DFT results

When a sheet of PbO is calculated with HSE06 hybrid DFT, the calculated direct gap Eg,dir is 3.398 eV.